DFT results

[r²SCAN+rVV10] Si(100)-(2×1) slab fully H-capped at the dimers, one H per dimer atom, etch step (*Si)2(*SiH)SiH + HBr(g) → (*Si)(*SiH)SiHBr + *SiH (HBr breaking the Si-Si back bond), 1.18 nm² cell: r(Si–Br) for the newly formed bond, product = 2.25 Å, r(Si–H) for the newly formed bond, product = 1.48 Å